Calculated properties

## MoI$_{4}$(a) → MoI$_{3}$(a) + I(a) on the Mo(110) surface with a preadsorbed boron density of 23.2 atoms/nm², 1.12 nm² of surface per periodic cell
harmonic transition-state theory on optB88-vdW//rev-vdW-DF2 results
remark: the same calculation in rev-vdW-DF2 missed its lab check on clean surfaces' barriers; the saddle is mainly another motion than the bond's breaking; may be too fast, as any rise to the separated fragments isn't counted
log10 of the forward rate constant in s⁻¹ (200 °C): 11.2
log10 of the forward rate constant in s⁻¹ (300 °C): 11.4
log10 of the forward rate constant in s⁻¹ (400 °C): 11.5
log10 of the reaction probability per collision from the gas (300 °C): 0.0

## Ir(acac)(CO)$_{2}$* → Ir(CO)$_{2}$* + acac* (acac = acetylacetonate) on Ir(211) with a preadsorbed CH$_{3}$ layer of 6.6 per nm², 1.82 nm² cell, acac: acetylacetonate
harmonic transition-state theory on optB88-vdW//rev-vdW-DF2 results
remark: the same calculation in rev-vdW-DF2 missed its lab check on clean surfaces' barriers; may be too fast, as any rise to the separated fragments isn't counted
log10 of the forward rate constant in s⁻¹ (200 °C): 11.8
log10 of the forward rate constant in s⁻¹ (300 °C): 12.1
log10 of the forward rate constant in s⁻¹ (400 °C): 12.4
log10 of the reaction probability per collision from the gas (300 °C, if the layer doesn't block it): 0.0

## reaction Ru(MeCp)2* → Ru(cyclo[C(CH2)CHCHCHCH])(MeCp)* + H* on Ru(0001) precovered with 1.3 (MeCp) per nm², 1.59 nm² of surface per periodic cell
harmonic transition-state theory on optB88-vdW//rev-vdW-DF2 results
remark: the same calculation in rev-vdW-DF2 missed its lab check on clean surfaces' barriers; may be too fast, as any rise to the separated fragments isn't counted
log10 of the forward rate constant in s⁻¹ (200 °C): 6.4
log10 of the forward rate constant in s⁻¹ (300 °C): 7.6
log10 of the forward rate constant in s⁻¹ (400 °C): 8.5